Computed values

Task: estimate the DFT (r2SCAN) result for GaAl2N3 [P63mc] (remark: without LO-TO splitting).
Answer: top optical phonon 867 cm-1